First-principles data

Electrons in TiGeTe6 (C2/m) was studied in r²SCAN + spin-orbit coupling (remark: The undoped crystal's own electrons and holes change the coefficient by 10 μV/K or more up to 10¹⁹ per cm³ at 600 K and up to 10²⁰ at 900 K, and the second set's often at heavier doping and lower temperature too. Those values hang on the gap, and on giving electrons and holes the same relaxation time. r2SCAN usually makes a gap too narrow. HSE06 gives these bands a gap of 0.48 eV), where its thermoelectric power at 600 K and a carrier density of 1e+21 cm⁻³ equals -59 μV K⁻¹.
Within r2SCAN, magnesium rhodium iridium silicide (Mg4RhIrSi2) (P-6m2) is found to have a V_zz(Ir) of -2.27 ×10²¹ V/m², an Ir quadrupolar asymmetry parameter η_Q of 0.00, an absolute value of the nuclear quadrupole coupling constant of iridium of 44.8 MHz and a highest-frequency Ir NQR line of 22.4 MHz.
Mg3TiIr4 intermetallic (P4/mmm) was studied in r2SCAN, where its V_zz(Ir) equals -4.40 ×10²¹ V/m² and its Ir quadrupolar asymmetry parameter η_Q equals 0.05.
Within r2SCAN, europium gold aluminum silicide (Eu2Au3Al4Si2) (Cmmm) is found to have a Eu quadrupolar asymmetry parameter η_Q of 0.07 and a Si quadrupolar asymmetry parameter η_Q of 0.23.
potassium cerium silver sulfide (K4Ce3AgS8) (R-3m) was studied in r²SCAN+rVV10, where its normalized first moment of the occupied Ce 4f projected density of states about E_F equals -1.13 eV, its per-atom electron population of the occupied S(3p) states equals 4.8 and its normalized first moment of the occupied S 3p projected density of states about E_F equals -2.40 eV.
Within r2SCAN, V3Mn2Ni intermetallic (P4/mmm) (remark: may be wrong, to judge by measurements) is found to have a spin-wave stiffness coefficient of 4480 meV Å² and an exchange constant A of 43 pJ/m.
Within HSE06 + spin-orbit coupling, SnWO4 (Pnna) is found to have an intrinsic Seebeck coefficient along the a axis at 900 K of -563 μV K⁻¹, a Seebeck coefficient S_b of the undoped material at 900 K of 1254 μV K⁻¹ and an intrinsic c-axis thermopower at 900 K of -288 μV K⁻¹.
Within r²SCAN shifted to the HSE06 gap, Li2AgGeF8 (Cmmm) is found to have an Abbe number V_d of 6.6.